Calculations on the monoclinic ZrO$_2$(001) surface (d$_{slab}$ = 5.3 Å) with PBEsol yield a CBM depth below vacuum of 3.20 eV. Measurements on ZrO2 (phase not stated) find an electron affinity of 2.5 eV.
With r2SCAN, we obtain for a sheet of Bi2Br5Cl (remark: doubtful) a CBM depth below vacuum of 4.18 eV.
With r2SCAN, we obtain for the orthorhombic MgSiN$_2$(010) surface (d$_{slab}$ = 16.2 Å) a CBM depth below vacuum of 2.07 eV.
Calculations on the (010) surface of Ge2STe (Cm) (6.0 Å film) with PBEsol yield a CBM depth below vacuum of 4.27 eV.
With PBE+D3(BJ), we obtain for a (110) film of InAs (about 9 Å thick) a CBM depth below vacuum of 4.02 eV.
With PBEsol, we obtain for the (110) surface of thortveitite (Sc2Si2O7) (C2/m) (5.1 Å film) a CBM depth below vacuum of 3.29 eV.
Calculations on the InScLa$_2$O$_6$(010) surface (P2$_1$/c) (d$_{slab}$ = 5.7 Å) with PBE yield a CBM depth below vacuum of 2.27 eV.
Calculations on a nanosheet of Mo$_2$S$_3$Se (P2$_1$/m) (1-layer) with r2SCAN (remark: doubtful) yield a CBM depth below vacuum of 4.43 eV.